First-principles data

With PET-MAD-S 1.6 (machine-learned potential), we obtain for the (100) TiPtAuCu surface [I-4m2] (5.8-Å-thick slab) a specific surface energy of 1.88 J/m^2. With PBEsol, we obtain for the (010) RuSb surface [Pnma] (7.6-Å-thick slab) a specific surface energy of 1.70 J/m^2. With PBEsol, we obtain for the (100) Ta₈Ru surface [I4/mmm] (9.7-Å-thick slab) a specific surface energy of 3.17 J/m^2. With HSE06, we obtain for the (0001) Ru₂Rh surface [P-3m1] (12.8-Å-thick slab) (remark: doubtful: it includes the strain energy of another functional's geometry) a specific surface energy of 2.09 J/m^2. With r2SCAN-L, we obtain for the (111) Na₂PdH₆ surface [Fm-3m] (4.2-Å-thick slab) (remark: doubtful: it includes the strain energy of another functional's geometry) a specific surface energy of 0.21 J/m^2. With mBEEF, we obtain for the (110) AgCu₂ surface [I4/mmm] (9.6-Å-thick slab) (remark: doubtful: it includes the strain energy of another functional's geometry) a specific surface energy of 1.05 J/m^2. With r²SCAN, we obtain for the (100) YAu₃Ga₂ surface [C2/m] (22.9-Å-thick slab) a specific surface energy of 1.09 J/m^2. Calculations on the (10-11) Fe₂CoNi₂ surface [R-3m] (8.6-Å-thick slab) with PET-OMat-S (machine-learned potential) yield a specific surface energy of 2.40 J/m^2. With PBEsol, we obtain for the (101) Ruddlesden-Popper Sr₃Fe₂O₆ surface (11.2-Å-thick slab) (remark: not the ground state) a specific surface energy of 0.80 J/m^2. Calculations on the (100) surface of ScRuNiSi2 [I-4m2] (7.7 Å film) with PBEsol yield a specific surface energy of 2.31 J/m^2. Calculations on the (010) surface of Sc4ZrN5 [Immm] (6.7 Å film) with HSE06 (remark: doubtful: it includes the strain energy of another functional's geometry) yield a specific surface energy of 1.46 J/m^2. Calculations on the (101) Ba₃Y₂O₆ surface [I4/mmm] (8.5-Å-thick slab) with MACE-MPA-0 (machine-learned potential) yield a specific surface energy of 0.57 J/m^2.